First-principles data

Q: What does r2SCAN give for the 193Ir Mössbauer spectrum of Sc3IrSi3 (C2/m)?
A: The ΔEQ(Ir) is 2.04 mm/s, the electric field gradient (EFG) Vzz at iridium nuclei is 12.1 ×10²¹ V/m² and the asymmetry parameter η of the Ir EFG tensor is 0.78.

Q: What does r2SCAN+rVV10 give for the 193Ir Mössbauer spectrum of IrTe7Br7 (P-1)?
A: The ΔEQ(Ir) is -0.57 mm/s, the electric field gradient (EFG) Vzz at iridium nuclei is -3.69 ×10²¹ V/m² and the asymmetry parameter η of the Ir EFG tensor is 0.15.

Task: estimate the r2SCAN result for the 193Ir Mössbauer spectrum of Nb3Fe8Ir (R3m).
Answer: ΔEQ(Ir) 0.00 mm/s, electric field gradient (EFG) Vzz at iridium nuclei 0.014 ×10²¹ V/m² and asymmetry parameter η of the Ir EFG tensor 0.00

Q: What does r2SCAN give for the 193Ir Mössbauer spectrum of CaMg3Ir (P21/m)?
A: The ΔEQ(Ir) is 2.34 mm/s, the electric field gradient (EFG) Vzz at iridium nuclei is 14.8 ×10²¹ V/m² and the asymmetry parameter η of the Ir EFG tensor is 0.38.

Task: estimate the r2SCAN+rVV10 result for the 197Au Mössbauer spectrum of BaAu3As3 (Pm-3n).
Answer: ΔEQ(Au) 0.73 mm/s, electric field gradient (EFG) Vzz at gold nuclei 6.87 ×10²¹ V/m² and asymmetry parameter η of the Au EFG tensor 0.00

Q: What does r2SCAN+rVV10 give for the 197Au Mössbauer spectrum of Ca3AuSn3Bi2 (P-62m)?
A: The ΔEQ(Au) is -0.65 mm/s, the electric field gradient (EFG) Vzz at gold nuclei is -6.16 ×10²¹ V/m² and the asymmetry parameter η of the Au EFG tensor is 0.00.

Q: What does r2SCAN give for the 193Ir Mössbauer spectrum of ScZr2Ir (Immm)?
A: The ΔEQ(Ir) is -2.31 mm/s, the electric field gradient (EFG) Vzz at iridium nuclei is -13.3 ×10²¹ V/m² and the asymmetry parameter η of the Ir EFG tensor is 0.89.

Q: What does r2SCAN give for the 193Ir Mössbauer spectrum of Y3IrC4 (Immm)?
A: The ΔEQ(Ir) is 2.64 mm/s, the electric field gradient (EFG) Vzz at iridium nuclei is 16.3 ×10²¹ V/m² and the asymmetry parameter η of the Ir EFG tensor is 0.57.

Task: estimate the r2SCAN result for the 193Ir Mössbauer spectrum of WMnRhIr (Pmmm).
Answer: ΔEQ(Ir) 0.84 mm/s, electric field gradient (EFG) Vzz at iridium nuclei 5.05 ×10²¹ V/m² and asymmetry parameter η of the Ir EFG tensor 0.70

Task: estimate the r2SCAN result for the 193Ir Mössbauer spectrum of ZrTiIr2 (P4/mmm).
Answer: ΔEQ(Ir) -1.36 mm/s, electric field gradient (EFG) Vzz at iridium nuclei -8.80 ×10²¹ V/m² and asymmetry parameter η of the Ir EFG tensor 0.00

Q: What does r2SCAN give for the 193Ir Mössbauer spectrum of IrZnIn4 (I4/mcm)?
A: The ΔEQ(Ir) is -0.32 mm/s, the electric field gradient (EFG) Vzz at iridium nuclei is -2.05 ×10²¹ V/m² and the asymmetry parameter η of the Ir EFG tensor is 0.00.

Q: What does r2SCAN give for the 193Ir Mössbauer spectrum of Ba8Sr6Ir (R-3)?
A: The ΔEQ(Ir) is -0.76 mm/s, the electric field gradient (EFG) Vzz at iridium nuclei is -4.92 ×10²¹ V/m² and the asymmetry parameter η of the Ir EFG tensor is 0.00.

Task: estimate the r2SCAN result for the 197Au Mössbauer spectrum of KAu(SO4)2 (P-1).
Answer: ΔEQ(Au) 0.69 mm/s, electric field gradient (EFG) Vzz at gold nuclei 6.29 ×10²¹ V/m² and asymmetry parameter η of the Au EFG tensor 0.40

Q: What does r2SCAN give for the 197Au Mössbauer spectrum of Y2Pd3AuGa4 (P-4m2)?
A: The ΔEQ(Au) is 0.09 mm/s.

Task: estimate the r2SCAN result for the 193Ir Mössbauer spectrum of Ca2RhIr2 (Immm).
Answer: ΔEQ(Ir) -2.73 mm/s, electric field gradient (EFG) Vzz at iridium nuclei -17.6 ×10²¹ V/m² and asymmetry parameter η of the Ir EFG tensor 0.15

Task: estimate the r2SCAN result for the 197Au Mössbauer spectrum of HfNiRhAu (Pmmm).
Answer: ΔEQ(Au) 1.12 mm/s, electric field gradient (EFG) Vzz at gold nuclei 10.5 ×10²¹ V/m² and asymmetry parameter η of the Au EFG tensor 0.27